Simulation summary

TiN in Fm-3m, interstitial W / r²SCAN (remark: not checked against measurements) / solution energy (against bulk W): 11.76 eV
dried a-SiO2 with strained, exposed Si atoms and 1.4 free OH groups per nm², O atom (in C5HF6O2; bonded to C, and to Si of the surface) of reacted hexafluoroacetylacetone (enol) (split into C5HF6O2 (on Si) and H (on O)), 0.69 nm⁻² coverage / r2SCAN ΔSCF on r2SCAN+rVV10 geometries (remark: not checked against measurements; one small patch, and a learned potential made the glass; the surface is metastable, as it has a lower form; other products may be lower) / core-level O 1s binding-energy shift (relative to O bonded to C in gaseous Hhfac): 0.52 eV / initial-state part of the O 1s shift (relative to O bonded to C in gaseous Hhfac): 0.85 eV / final-state (screening) part of the O 1s shift (relative to O bonded to C in gaseous Hhfac): -0.33 eV
a-TiO2 (4.1 OH/nm²), reaction O-H* + Ru(tmm)(CO)3 → O-Ru(CO)3(tmm·H)* (Ru(tmm)(CO)3 = tricarbonyl(trimethylenemethane)ruthenium), 1.46 nm² slab cell, gas phase at 10 Pa / transition-state theory on HSE06-D3(BJ)//r2SCAN+rVV10 (remark: r2SCAN+rVV10 missed its lab check on sticking probabilities; one patch of a glass that a learned potential made; the product can fall back, so it assumes a further step that takes 1 s) / log10 of the net rate per site in s⁻¹, ignoring competing reactions (150 °C): -4.1 / log10 of the net rate per site in s⁻¹, ignoring competing reactions (250 °C): -3.5 / log10 of the net rate per site in s⁻¹, ignoring competing reactions (350 °C): -4.6 / log10 of the net rate per site in s⁻¹, ignoring competing reactions (450 °C): -5.9
aqueous half-reaction [Co(C2H3N3)(H2O)5]³⁺ + e⁻ ⇌ [Co(C2H3N3)(H2O)5]²⁺, ligand, in any protonation state: 1,2,4-triazole / PBE0-D3(BJ)/SMD//B3LYP-D4 with 12 explicit outer waters (remark: the method's mean absolute error on like measurements is 0.19 V) / standard reduction potential vs SHE: 1.83 V
HfZrO4 in Pc, Ga_Hf defect, chemically ordered alloy, most stable configuration at every charge state / HSE (remark: not checked against measurements) / lowest principal value of the elastic dipole (positive if it expands the crystal) (charge -1, Fermi level at the valence band top): -3.2 eV / middle principal value of the elastic dipole (positive if it expands the crystal) (charge -1, Fermi level at the valence band top): -2.0 eV / highest principal value of the elastic dipole (positive if it expands the crystal) (charge -1, Fermi level at the valence band top): 4.5 eV
Co ad-cluster of 3 atoms on Ru(0001), lowest-energy structure found, unreacted with the surface / r2SCAN+rVV10 (remark: this method missed its lab check) / binding energy per atom against isolated adatoms (positive if bound): 0.26 eV / energy to detach one atom as an isolated adatom: 0.57 eV / binding energy per atom against free atoms (positive if bound): 4.29 eV
gaseous TiCl3(OPh), name: trichloro(phenoxo)titanium / ωB97M-V//ωB97X-D3(BJ) / change in the cation's energy on relaxing from the neutral's geometry: -0.47 eV / change in the anion's energy on relaxing from the neutral's geometry: -0.68 eV
isolated system of one neutral helium atom and one neutral sulfur atom, CM-frame energies, classical scattering off the repulsive wall of the lowest electronic state found / scalar-relativistic LDA (remark: not checked against measurements) / momentum-transfer cross section (at 100 eV): 1.07 Å² / momentum-transfer cross section (at 300 eV): 0.516 Å² / momentum-transfer cross section (at 1000 eV): 0.165 Å² / momentum-transfer cross section (at 3000 eV): 0.0478 Å²
polar orthorhombic Hf0.5Zr0.5O2 (space group 29) with cation-site Y at 6.25% and compensating O vacancies on 1.56% of the O sublattice, (111)-oriented film at -1% biaxial strain, single Hf15Zr15Y2O63 special quasirandom structure / r2SCAN+rVV10 / volume per cation site: 33.51 Å³ / mean polar displacement of the anions from their fluorite sites: 0.276 Å / mean in-plane stress (positive if tensile): -3.7 GPa
Al+P co-substituted Hf0.5Zr0.5O2 with the tetragonal P42/nmc structure (cation-site fractions: 9.38% Al, 9.38% P), fully relaxed Hf13Zr13Al3P3O64 supercell, one special quasi-random structure / HSE (remark: the same calculation in r2SCAN+rVV10 missed its lab check; the tetragonal cell is distorted, and is tetragonal only on average) / mean static permittivity (at fixed strain): 24.5 / lowest principal static permittivity (at fixed strain): 19.8 / middle principal static permittivity (at fixed strain): 25.4 / highest principal static permittivity (at fixed strain): 28.1
(01-12) twin boundary in corundum Al2O3 / HSE (remark: not checked against measurements) / grain boundary energy: 0.726 J/m²
CH-for-S substitution in a free-standing octahedral (1T) HfS2 monolayer / r2SCAN+rVV10 (remark: such values missed their lab check) / transition level above valence band (+2/+1): -0.85 eV / transition level below conduction band (+2/+1): 2.47 eV / transition level relative to the vacuum level (+2/+1): -7.55 eV / transition level above valence band (+1/-1): 0.42 eV / transition level below conduction band (+1/-1): 1.20 eV / transition level relative to the vacuum level (+1/-1): -6.28 eV
pristine Mo(110), surface Mo atom (bonded to H and 10 Mo, and to 2 C of the adsorbate; 0.1 Å above the adsorbate-free surface's top heavy atom) beside the adsorbed product of the step ZnEt2 → ZnEt* + Et*, 0.89 nm⁻² coverage / RPBE ΔSCF on r2SCAN+rVV10 geometries (remark: its lab check passed, but had no case like this; the product may have lower forms) / core-level Mo 3d5/2 binding energy (from the Fermi level, calibrated to one measured line): 227.85 eV / core-level Mo 3d5/2 binding-energy shift (relative to the substrate's own line): -0.05 eV
the gas-phase reaction AsCl2(NEtMe) → AsCl2 + NEtMe / CCSD(T)//PBE0-D3(BJ) (remark: not checked against measurements) / bond dissociation enthalpy at 298 K: 254.9 kJ/mol
zincite (ZnO), (V_O + H_i) complex, charge +1, atom: O with 4 Zn at 1.91 to 2.02 Å, 3.2 Å from the defect / HSE06 ΔSCF on r2SCAN geometries (remark: such values missed their lab check; the H fills the vacancy) / core-level O 1s binding-energy shift (relative to the perfect crystal): 0.61 eV
amorphous form of InGaZnO4, O atom (bonded to 1 In, 1 Ga and 2 Zn; 2.90 Å from the defect) at an O vacancy holding one H (charge -1; as H on metal; the missing O was bonded to 1 Ga and 2 Zn; nearest metals Ga at 1.7 Å, Zn at 1.9 Å, Zn at 2.1 Å, Ga at 3.2 Å and Ga at 3.6 Å) / r²SCAN (remark: not checked against measurements; a learned potential made the glass; it may ionize in a larger cell; metals trap two of the electrons, and in HSE06 such forms are almost never as stable as charge +1; without the cell's charged background, about 0.2 eV higher per unit of positive charge; with the core hole its sign may differ) / initial-state O 1s binding-energy shift (relative to its element's mean in the defect-free film): 0.00 eV / initial-state O 1s binding-energy shift (relative to the same atom without the defect): -0.01 eV